Calculated properties

Calculations on an ordered monolayer of the thiol C7H8S (R-SH → RS* + H*, R = benzyl, H* on a surface anion) on clean alpha-Al2O3 (0001) (grafting density 3.41 molecules/nm², 2 per simulation cell) with r2SCAN+rVV10 on rev-vdW-DF2 geometries (remark: not checked against measurements) yield a reaction energy per molecule (from the uncoated surface and the gas, negative if favourable) of -2.16 eV.
Calculations on WBr5 + CH3CH(CH3)OH → W(CH3CH(CH3)O)Br4 + HBr (protonolysis, gas phase) with transition-state theory with Eckart tunneling on ωB97M-V//ωB97X-D3(BJ) (remark: this method missed its lab check on rates; overstated, as the saddle lies below the reactants; strong spin-orbit coupling is left out) yield a log10 of the rate constant in cm³ molecule⁻¹ s⁻¹ (100 °C, high-pressure limit) of -13.9, a log10 of the rate constant in cm³ molecule⁻¹ s⁻¹ (200 °C, high-pressure limit) of -14.4, a log10 of the rate constant in cm³ molecule⁻¹ s⁻¹ (300 °C, high-pressure limit) of -14.6 and a log10 of the rate constant in cm³ molecule⁻¹ s⁻¹ (400 °C, high-pressure limit) of -14.8.
With HSE06 on r2SCAN geometries, we obtain for a recoil event initiated on the boron sublattice of BN (F-43m, #216) (PKA coordinated by 4 N, 184-atom supercell, 0 K, recoil direction [-1 -0.72 0.65], 11° from the direction to a bonded neighbor, impact parameter 0.3 Å with the N atom 1.5 Å ahead, single trajectory, PKA energy 35.7 eV) (remark: not checked against measurements) an energy stored in the relaxed damage of 14.47 eV.
Calculations on P replacing Si near the interface of a SiO2 overlayer on Si3N4 (d = 0.9 Å from interface 2 into a-SiO2, first shell 1 N / 3 O) with HSE06 hybrid DFT (remark: one site in one model) yield a net spin moment (charge state +1) of 0.00 μB, a length of the P atom's shortest bond, to O (charge state +1) of 1.540 Å and an intrinsic atomic orbital (IAO) charge of the P atom (charge state +1) of 2.13 e.
Calculations on the reaction SiH2CH3* + H* → SiH2* + CH4(g) (elimination from an adsorbed fragment; the group's CH3 leaves with the other site's H) at two bonded surface atoms (Ge-SiH2CH3 and Ge-H) on otherwise H-covered Ge(110) (1.36 nm² cell) with r2SCAN+rVV10 (remark: not checked against measurements; other bonds change too) yield a reverse barrier (from the adsorbed products) of 1.23 eV.
With B3LYP-D4/C-PCM with no outer waters, we obtain for Pt(C2H8N2)(OH)(H2O)⁺ (aq) (square planar, singlet, ligand bound by 2 amine N; ligand, in any protonation state: ethylenediamine) a O-H bond length of the most positive H of 0.974 Å, a zero-point energy of 408.6 kJ/mol and a coordination number of Pt of 4.
Calculations on one Zr atom on suspended single-layer 1H-MoTe2 containing one Mo vacancy with rev-vdW-DF2 on r2SCAN+rVV10 geometries (remark: not checked against measurements; a trap on the path costs more to leave; leaving the opening costs more) yield a barrier to pass through the sheet from where it lands of 0.67 eV.
With G0W0@r2SCAN + r2SCAN+rVV10 relaxation energies, we obtain for Al at an interstitial site (Al(i)) in ordered Mg0.5Zn0.5Se (P-4m2, #115) (alloy with an ordered atomic arrangement) (remark: a lower state may be missing; the host's gap may be too narrow; not converged with the cell's size; not checked against measurements) a transition level above valence band (+1/0) of 2.87 eV and a transition level above valence band (0/-1) of 3.11 eV.
With r2SCAN meta-GGA, we obtain for the Ta impurity in the coherent twin boundary (Σ3 [1-10](111) symmetric tilt) of FCC Ir (Ir-site substitution, solute areal density 5.21 nm⁻²) a shortest Ta-Ir distance of 2.72 Å, a Bader charge of the Ta solute of 1.75 e and an expansion normal to the boundary, relative to the clean one of 0.06 Å.
With RPBE, we obtain for tungsten diffusion along the [-111]-tilt Σ13 (431) symmetric grain boundary in bcc Mo (remark: the same calculation in r2SCAN missed its lab check) an energy of the substitutional W above the most stable state of W there of 0.00 eV, an energy of the pair of substitutional W and a vacancy on Mo sites above the most stable state of W there of 1.64 eV and an energy of the W interstitial or interstitialcy above the most stable state of W there of 2.07 eV.
Calculations on an O atom (bonded to 1 O at 1.47 Å, 1 Al at 1.86 Å and 1 Ga at 1.97 Å; bonded to the added O; 0.8 Å into the amorphous InGa3Zn2O8 from the interface) at interstitial O (charge 0; 0.9 Å into the amorphous InGa3Zn2O8 from the interface) in a stack of amorphous Al2O3 on amorphous InGa3Zn2O8 with HSE06 ΔSCF (remark: atoms' shifts narrowly missed their lab check; one small model of the interface) yield a core-level O 1s binding-energy shift (relative to the mean line inside the amorphous InGa3Zn2O8 without the defect) of 1.99 eV.
With rev-vdW-DF2//r2SCAN+rVV10, we obtain for the reaction SnCl3* + H* → SnCl2* + HCl(g) (elimination from an adsorbed fragment; the group's Cl leaves with the other site's H, and its Sn atom bonds to that site) at two bonded surface atoms (Ge-SnCl3 and Ge-H) on Si(110) slab with the remaining surface sites capped by H atoms (1.25 nm² supercell) (remark: not checked against measurements) a reaction energy (to the separated products) of 1.92 eV, a reaction energy (to the adsorbed products, before desorption) of 1.68 eV and a desorption energy of the gaseous product of 0.25 eV.